DFT results

Si$_{3}$N$_{4}$ on the polar planes of GaN, N vacancy (charge -1; 3.3 Å into the GaN from the interface at the N face (000-1) of GaN; nearest its centre are Ga at 1.7 Å, Ga at 1.8 Å and Ga at 1.9 Å) in a stack
functional: PBEsol on HSE06 geometries
remark: atoms' shifts narrowly missed their lab check; one small model of the interface
initial-state Ga 2p binding-energy shift caused by the defect (one atom 1.7 Å from the defect's centre): -0.11 eV
initial-state Ga 2p binding-energy shift caused by the defect (one atom 1.8 Å from the defect's centre): -0.18 eV
initial-state Ga 2p binding-energy shift caused by the defect (one atom 1.9 Å from the defect's centre, the lower in value of 2 sorts there): -0.62 eV
initial-state Ga 2p binding-energy shift caused by the defect (one atom 1.9 Å from the defect's centre, the higher in value of 2 sorts there): -0.27 eV
initial-state N 1s binding-energy shift caused by the defect (one atom 2.9 Å from the defect's centre): -0.27 eV
initial-state N 1s binding-energy shift caused by the defect (one atom 3.1 Å from the defect's centre, the lower in value of 2 sorts there): -0.29 eV

amorphous Ga-Zn oxide (Ga:Zn = 1:2), Ga atom (bonded to 4 O at 1.82 to 1.89 Å), defect-free, quenched sample 3
functional: HSE06 on r2SCAN geometries
remark: such values missed their lab check; a learned potential made the glass
quadrupole coupling C_Q of ⁷¹Ga: -20.3 MHz

bond-breaking step CH$_{3}$OH* → CH$_{3}$* + OH* on Ru(10$\bar{1}$5) with a pre-adsorbed PhEt layer of 1.8 nm⁻², 1.69 nm² cell, PhEt: ethylbenzene
functional: rev-vdW-DF2
remark: this method missed its lab check on clean surfaces' barriers; only an estimate, as no saddle converged
activation barrier from the adsorbed reactant: 1.52 eV
reverse activation barrier from the separately adsorbed products: 2.87 eV
energy of the transition state relative to the gas-phase reactant: 0.87 eV

hafnium oxide in Pca2$_{1}$, No. 29, Ti$_\text{Hf}$, charge +1, spin 1/2, about C1 symmetry, nucleus: O with 3 Hf at 2.02 to 2.19 Å, 5.06 Å from the atom with the most spin
functional: DFT-HSE06
remark: a lower, rearranged state exists; the electron may be partly the host's own
isotropic ¹⁷O hyperfine coupling a: -2.54 MHz
axial ¹⁷O hyperfine coupling b (A∥ = a + 2b): -2.71 MHz
quadrupole coupling eQVzz/h of ¹⁷O: 1.86 MHz
field-gradient asymmetry η: 0.39
net spin on the atom (in its Voronoi cell): 0.015 electrons
net p spin on the atom (in its PAW sphere): 0.013 electrons

β-Si$_{3}$N$_{4}$(0001) terminated with 6.0 NH$_{2}$ and 6.0 NH groups per nm², reaction N-SiHCl2* + H → N-SiCl2* + H2 (hydrogen abstraction by a radical; following N-H* + SiHCl3 → N-SiHCl2* + HCl; the grafted Si is bonded to one NH of the surface), slab area 1.50 nm² per cell
functional: r2SCAN+rVV10
remark: not checked against measurements; no saddle was found
activation barrier (from the start of the path): 0.00 eV
overall barrier (largest rise from any state to a later one, desorption included): 0.05 eV

the aqueous cleavage of the Ga-N bond of [Ga(OH)3-NH2]⁻ (a cluster model of GaN in an alkali) by H3PO4, 3 further explicit waters, etchant at 1 mol/L, a path on which the metal first binds the new group
functional: LC-ωPBE-D3(BJ)/SMD//B3LYP-D4
remark: this method missed its lab check; the metal has fewer neighbors than in many solids, so may react far more easily than its film; the metal may hold too few waters; ωB97M-V's barriers on metals are below measured ones
Gibbs energy barrier at 25 °C (largest rise from the reactants or any minimum reached first): 34.3 kJ/mol
log10 of the Eyring rate per bond in s⁻¹ (25 °C, 1 mol/L of etchant): 6.8

α-quartz silica in P3$_{2}$21, No. 154, Sn$_\text{Si}$–F$_\text{O}$ pair, lowest-energy structure taken separately for each charge
functional: DFT-HSE06
remark: the supercell may bias an open shell's anisotropy; not checked against measurements
lowest principal value of the elastic dipole (positive if it expands the crystal) (charge 0): 3.7 eV
middle principal value of the elastic dipole (positive if it expands the crystal) (charge 0): 7.2 eV
highest principal value of the elastic dipole (positive if it expands the crystal) (charge 0): 9.2 eV

In-Ga-Zn oxide (amorphous, 1:2:1 metal atomic ratio), O atom (neighbours Ga at 1.79 Å (which has 4 O), Ga at 1.92 Å (4 O), In at 2.10 Å (6 O); 3.71 Å from the defect) at an O vacancy holding one H (charge -1; as H on metal; the missing O was bonded to 1 In and 2 Ga; nearest metals Ga at 1.9 Å, Ga at 1.9 Å, Zn at 3.0 Å, Ga at 3.1 Å and Ga at 3.2 Å)
functional: r2SCAN ΔSCF
remark: not checked against measurements; a learned potential made the glass; it may ionize in a larger cell; metals trap two of the electrons, and in HSE06 such forms are almost never as stable as charge +1; includes a lasting rearrangement of the glass; without the cell's charged background, about 0.2 eV higher per unit of positive charge
core-level O 1s binding-energy shift (relative to its element's mean in the defect-free film): -0.45 eV

reaction Si3H8* → SiH3SiH2* + SiH3* on Si-terminated PtSi(011) (axes b < a < c) precovered with 3.8 CH2CHCH2 per nm², cell cross-section 1.58 nm^2
functional: rev-vdW-DF2
remark: this method missed its lab check on clean surfaces' barriers; the layer rearranges into a higher form than its reference, and a lower one may exist; a lower path, on which other bonds change too, may exist; the clean surface was searched harder than the layer
energy of the transition state less that on the clean surface, both relative to the gas: 1.65 eV

aqueous cleavage of the Zn-O bond of Zn(OH)(H2O)2-OSn(OH)3 (a cluster model of an oxide of In, Ga, Zn or Sn, such as IGZO or ITO) by water, pure-water hydrolysis, 3 explicit water molecules added
functional: ωB97M-V/C-PCM//B3LYP-D4
remark: this method missed its lab check; the change with temperature is unreliable; the metal has fewer neighbors than in many solids, so may react far more easily than its film; the metal may hold too few waters; ωB97M-V's barriers on metals are below measured ones; forms with a further bridge, which can be much lower, were left out
log10 of the Eyring rate per bond in s⁻¹ (80 °C, in pure water): 7.1
log10 of the Eyring rate per bond in s⁻¹ (160 °C, in pure water): 8.3

amorphous In-Zn oxide (In:Zn = 1:1), O atom (bonded to 1 In and 3 Zn; 2.77 Å from the defect) at interstitial H (charge -1; as H on metal; nearest metals In at 1.8 Å, In at 1.9 Å, Zn at 2.9 Å, Zn at 3.0 Å and Zn at 3.2 Å)
functional: LAK on r2SCAN geometries
remark: such values missed their lab check; a learned potential made the glass; usually not the lowest form at this charge
quadrupole coupling C_Q of ¹⁷O: 2.21 MHz

a-In-Ga-O (cation ratio In:Ga = 1:5), Ga atom (bonded to 4 O; 2.52 Å from the defect) at an O vacancy holding two H (charge +2; as one H on metal and a hydroxyl; the missing O was bonded to 3 Ga; nearest metals Ga at 1.8 Å, Ga at 2.1 Å, Ga at 2.1 Å, Ga at 3.1 Å and Ga at 3.6 Å)
functional: HSE06 on r2SCAN geometries
remark: such values missed their lab check; a learned potential made the glass
quadrupole coupling C_Q of ⁷¹Ga: -33.1 MHz

a single Sn adatom on Ni(100)
functional: transition-state theory on r2SCAN+rVV10 with RPBE's prefactor
remark: this method missed its lab check on barriers
rate per path of hopping in the easiest direction (25 °C): 2600 s⁻¹
rate per path of hopping in the easiest direction (100 °C): 160000 s⁻¹
rate per path of hopping in the easiest direction (250 °C): 1.8e+07 s⁻¹
rate per path of hopping in the easiest direction (400 °C): 2.4e+08 s⁻¹

In-Ga-Zn oxide (amorphous, 4:1:1 metal atomic ratio), In atom (bonded to 6 O; to 5 O without the defect; 3.54 Å from the defect) at interstitial H (charge +1; as a hydroxyl; nearest metals Zn at 2.5 Å, In at 2.6 Å, In at 2.6 Å, In at 3.3 Å and Zn at 3.4 Å)
functional: DFT-r2SCAN
remark: not checked against measurements; a learned potential made the glass; without the cell's charged background, about 0.2 eV higher per unit of positive charge; with the core hole its sign may differ
initial-state In 1s binding-energy shift (relative to its element's mean in the defect-free film): 0.04 eV
initial-state In 1s binding-energy shift (relative to the same atom without the defect): -0.07 eV

amorphous indium gallium oxide (In:Ga = 3:1 in atomic ratio) with interstitial hydrogen, structure 4, 180 atoms per cell
functional: HISS + transition-state theory with r2SCAN prefactors
remark: a learned potential made the glass; the activation energy is too high, to judge by measurements; corrected for the glass's own relaxation
log10 of the diffusivity's Arrhenius prefactor in cm²/s (charge +1, 100 to 400 °C): -1.9

In-Ga-Zn oxide (amorphous, 3:1:1 metal atomic ratio), In atom (with a share of the trapped electrons; neighbours O at 2.10, 2.16, 2.21, 2.32 and 2.43 Å; nearest metal In at 2.93 Å; 2.58 Å from the defect) at interstitial H (charge -1; as a hydroxyl; nearest metals Ga at 2.5 Å, In at 2.6 Å, In at 2.6 Å, Ga at 2.6 Å and In at 3.1 Å)
functional: DFT-r2SCAN
remark: a learned potential made the glass; metals trap two of the electrons, and in HSE06 such forms are almost never as stable as charge +1
gain of s electrons in the atom's sphere (relative to the same atom without the defect): 0.07

In-Ga-Zn oxide (amorphous, 3:1:2 metal atomic ratio), Zn atom (with a share of the trapped electrons; neighbours O at 2.05, 2.11, 2.11 and 2.33 Å; nearest metal Ga at 2.41 Å; 5.27 Å from the defect) at interstitial H (charge -1; as a hydroxyl; nearest metals Ga at 2.3 Å, In at 2.6 Å, In at 2.8 Å, In at 2.8 Å and Ga at 3.0 Å)
functional: DFT-r2SCAN
remark: a learned potential made the glass; it may ionize in a larger cell; metals trap two of the electrons, and in HSE06 such forms are almost never as stable as charge +1
gain of s electrons in the atom's sphere (relative to the same atom without the defect): 0.09

a free-standing (110) film of 4 cation layers cut from rutile (P42/mnm) SnO2, 2×1 cell, with 1 × (O replaced by 2 Cl) on each face per 43 Å² cell
functional: one-shot HSE06 on r2SCAN+rVV10 orbitals and geometries
remark: this method missed its lab check; the k-mesh can miss a band edge
ionisation energy (from the bulk band edge, mean of both faces): 9.54 eV

surface reaction IrF$_{6}$(ads) → IrF$_{5}$(ads) + F(ads) on Al/Ir-terminated IrAl(110) initially covered with 7.8 H adatoms per nm², cell cross-section 1.02 nm^2
functional: rev-vdW-DF2
remark: this method missed its lab check on clean surfaces' barriers; the layer rearranges into a higher form than its reference, and a lower one may exist; the clean surface's value is doubtful
energy of the transition state less that on the clean surface, both relative to the gas: -0.10 eV

bixbyite indium oxide, Rh$_\text{In}$, In site with 6 O ligands, mean bond length 2.18 Å, net spin moment 2 μB when the charge is +2 and 1 μB when it is +1
functional: DFT-r2SCAN
remark: the carrier changes its orbital on the way; the host also self-traps holes; such barriers missed their lab check, and real ones can be far lower
classical capture barrier from the configuration-coordinate curves (hole capture at charge +1): 0.07 eV
Marcus capture barrier (hole capture at charge +1): 0.07 eV

a-Ga-Zn-O (cation ratio Ga:Zn = 2:1), O atom (bonded to 1 Ga and 2 Zn at 1.83 to 1.95 Å), quenched structure 8, no defects
functional: DFT-r2SCAN
remark: such values missed their lab check; a learned potential made the glass
quadrupole coupling C_Q of ¹⁷O: 5.19 MHz
field-gradient asymmetry η: 0.53

lead zirconate in Pbam, No. 55, Fe$_\text{Zr}$
functional: DFT-HSE06
remark: less sure for a partly filled d or f shell; a charge may not be stable; the host's gap is unsure; this method missed its lab check
transition level above valence band (+3/-1): 0.27 eV
transition level below conduction band (+3/-1): 3.66 eV
transition level above valence band (-2/-4): 3.78 eV
transition level below conduction band (-2/-4): 0.14 eV

an O vacancy with added F near the interface of amorphous ZrO2 on amorphous Al2O3, 5.2 Å into the amorphous Al2O3 from interface 1
functional: DFT-HSE06
remark: one site in one model; a nearby site is lower; a lower state of another sort isn't counted; not checked against measurements
binding energy (positive if bound) relative to a free F atom (charge +1 before and after): 7.21 eV
binding energy (positive if bound) relative to a free F atom (Fermi level at the CBM of amorphous ZrO2): 4.52 eV

gas-phase ligand exchange Ti(N(CH3)2)2Cl2 + BH3 → TiH(N(CH3)2)Cl2 + BH2N(CH3)2
functional: PBE0-D3(BJ)//ωB97X-D3(BJ)
remark: not checked against measurements
reaction enthalpy at 298 K: -40.8 kJ/mol

alpha-quartz GeO2 in P3121, F on O's site next to Si on Ge's site, charge +1, C1 symmetry, local vibrational mode: the 8th highest of 9, in a phonon gap
functional: DFT-r2SCAN
remark: its lab check passed, but had no case like this
harmonic wavenumber: 377 cm-1
harmonic wavenumber (³⁰Si in place of ²⁸Si at the defect's Si): 375 cm-1

substitutional O on the N site near the Si$_{3}$N$_{4}$ surface covered with SiO$_{2}$, site in the amorphous Si$_{3}$N$_{4}$ film, 0.5 Å off interface 2, CN = 3 (Si)
functional: DFT-HSE06
remark: one site in one model; this method missed its lab check
effective correlation energy U (charge 0): 0.47 eV

wurtzite GaN in P63mc, Ge on Ga's site next to P on N's site, charge +1, Cs symmetry
functional: RPBE at r2SCAN's lattice
bond length P-Ge (at the defect): 2.176 Å

In-Ga-Zn oxide (amorphous, 1:1:2 metal atomic ratio), In atom (bonded to 6 O at 2.13 to 2.29 Å), quenched structure 8, no defects
functional: DFT-r2SCAN
remark: such values missed their lab check, which had only other elements; a learned potential made the glass
quadrupole coupling C_Q of ¹¹⁵In: 139 MHz
field-gradient asymmetry η: 0.67

the reaction Al(acac)I2* → Al(acac)I* + I* on Al-terminated NiAl(100), acac: acetylacetonate
functional: harmonic transition-state theory on optB88-vdW//rev-vdW-DF2
remark: the same calculation in rev-vdW-DF2 missed its lab check on barriers; the barrier may be too low, as DFT didn't follow the whole path
log10 of the forward rate constant in s⁻¹ (200 °C): 7.6
log10 of the forward rate constant in s⁻¹ (300 °C): 8.3
log10 of the forward rate constant in s⁻¹ (400 °C): 8.8
log10 of the backward rate constant in s⁻¹ (300 °C, per site at unit coverages): 4.6
log10 of the reaction probability per collision from the gas (300 °C): 0.0

(0001) face of alpha-phase Al$_{2}$O$_{3}$, hydroxylated to 5.1 terminally bound and 5.1 bridge-bonded OH per nm², O atom (bonded to H and C, and to Al of the surface; donating an H bond to O) of intact adsorbed MeOH, coverage = 0.73/nm2
functional: r2SCAN ΔSCF on r2SCAN+rVV10 geometries
remark: a bond of the surface opens
core-level O 1s binding energy (from the vacuum level of the adsorbate-free surface, calibrated to one measured line): 540.14 eV
core-level O 1s binding-energy shift (relative to the substrate's own line): 3.62 eV
initial-state part of the O 1s shift (relative to the substrate's own line): 2.78 eV
final-state (screening) part of the O 1s shift (relative to the substrate's own line): 0.84 eV

additional nickel atom in the amorphous HfAl$_{2}$O$_{5}$ matrix, charge q = -1, E$_{F}$ − E$_{VBM}$ = E$_{g}$/2, mean of the per-cell minimum-energy sites
functional: r2SCAN+rVV10 on r2SCAN geometries
remark: not checked against measurements; a learned potential made the glass; the glass settled further in some cells
solution energy (against bulk Ni): 3.22 eV
solution energy (against a free Ni atom): -1.63 eV

saddle-point configuration for an inward N hop at the (Co,Si)-terminated CoSi(100) surface, weakest-bound N_ads of 4 per cell (5.1 atoms nm⁻²), between its minimum-energy sites on the surface and in the first 2.15 Å below, coadsorbates staying on the surface
functional: rev-vdW-DF2
remark: the saddle leads to a state with a displaced host atom
vibrational frequency of N in the fixed host (lower of two modes across the path): 242 cm⁻¹
vibrational frequency of N in the fixed host (higher of two modes across the path): 769 cm⁻¹